Simulation summary

formula  system  theory  result
reaction Ru(C6H6)(chd)* + O* → Ru(cyclo[CCHCHCHCHCH])(chd)* + OH* on Ru(10-15)  chd: 1,3-cyclohexadiene  rev-vdW-DF2  d_TS(C-H), breaking bond 1.46 angstrom; forming H-O bond distance at the TS 1.28 angstrom; magnitude of the imaginary frequency at the transition state in the rigid-slab approximation 1671 cm^-1; net charge on the adsorbate at the saddle point (Bader partitioning) -1.21 e; ΔE_ZPE‡ for the forward reaction -0.16 eV
CH3N(CH)CH2(ads) → CH3N(CH)CH(ads) + H(ads) on the Ni(111) surface  -  rev-vdW-DF2  d_TS(C-H), breaking bond 1.67 angstrom; magnitude of the imaginary frequency at the transition state in the rigid-slab approximation 828 cm^-1; net charge on the adsorbate at the saddle point (Bader partitioning) -0.47 e; ΔE_ZPE‡ for the forward reaction -0.16 eV
the reaction CH2CHCH* + O* → CH2CCH* + OH* on Cu(111)  -  rev-vdW-DF2  d_TS(C-H), breaking bond 1.30 angstrom; forming H-O bond distance at the TS 1.32 angstrom; magnitude of the imaginary frequency at the transition state in the rigid-slab approximation 1411 cm^-1; net charge on the adsorbate at the saddle point (Bader partitioning) -1.19 e; ΔE_ZPE‡ for the forward reaction -0.15 eV
the reaction CHC* → C2* + H* on Al-terminated Al3Ti(110)  -  rev-vdW-DF2  d_TS(C-H), breaking bond 1.83 angstrom; magnitude of the imaginary frequency at the transition state in the rigid-slab approximation 737 cm^-1; net charge on the adsorbate at the saddle point (Bader partitioning) -3.02 e; ΔE_ZPE‡ for the forward reaction -0.15 eV
the reaction CH3NC(CH3)NCH2* → CH3NC(CH3)NCH* + H* on Co/Si-terminated CoSi(100)  -  rev-vdW-DF2  d_TS(C-H), breaking bond 1.73 angstrom; magnitude of the imaginary frequency at the transition state in the rigid-slab approximation 521 cm^-1; net charge on the adsorbate at the saddle point (Bader partitioning) -0.83 e; ΔE_ZPE‡ for the forward reaction -0.14 eV
H atom transfer from adsorbed CH3CHO to the Al-terminated RuAl(100) surface, leaving CH3CO*  -  rev-vdW-DF2  d_TS(C-H), breaking bond 1.79 angstrom; magnitude of the imaginary frequency at the transition state in the rigid-slab approximation 577 cm^-1; net charge on the adsorbate at the saddle point (Bader partitioning) -1.64 e; ΔE_ZPE‡ for the forward reaction -0.14 eV
reaction Ir(EtCp)(cod)* → Ir(cyclo[CCH2CH2CHCHCH2CH2CH])(EtCp)* + H* on Ir(111) precovered with 7.4 O per nm²  1.61 nm² cell, cod: 1,5-cyclooctadiene  rev-vdW-DF2  d_TS(C-H), breaking bond 1.95 angstrom; magnitude of the imaginary frequency at the transition state in the rigid-slab approximation 509 cm^-1; net charge on the adsorbate at the saddle point (Bader partitioning) 0.46 e; ΔE_ZPE‡ for the forward reaction -0.16 eV
surface reaction CH3CH(CH2)CH3_ads → CH3C(CH2)CH3_ads + H_ads on IrAl(110), Al/Ir termination  -  rev-vdW-DF2  d_TS(C-H), breaking bond 1.73 angstrom; magnitude of the imaginary frequency at the transition state in the rigid-slab approximation 552 cm^-1; net charge on the adsorbate at the saddle point (Bader partitioning) -0.02 e; ΔE_ZPE‡ for the forward reaction -0.16 eV